Computed values

compound, symmetry, method, result
CaIrZnGe2, I-4m2, r2SCAN, bare Drude plasma energy 4.31 eV; minimum unscreened plasma energy over polarizations 3.83 eV; ħω of the lowest plasmon 15.47 eV; total solar absorptance of an opaque surface 45 %; luminous transmittance T_lum for a 10 nm thin film 35 %; hyperbolic bandwidth 0.00 eV
AuSb2H4F16, P-1, r²SCAN+rVV10, dE_g/dP -24.5 meV/GPa; theoretical ∂E_g/∂(ln V) 0.49 eV; theoretical logarithmic volume derivative of the minimum direct bandgap 0.55 eV; modulus of hydrostatic compression 20.0 GPa
TiNb11, Cmmm, r2SCAN, electronic DOS at the Fermi energy 1.50 per eV per atom
C4H4N6, Fdd2, r²SCAN+rVV10, average electron effective mass 6.00 m_0